crystal & symmetry & system & functional & result \\
\hline
AlBiFe2O6 & R3 & - & MACE-MPA-0 (machine-learned potential) & atomic volume 11.5 Å³ per atom \\
zinc-blende HgSe & F-43m & +3% biaxial strain in the (001) plane & GGA-PBE & lowest Γ-point phonon frequency excluding acoustic modes (imaginary reported as negative) 104.5 cm⁻¹ \\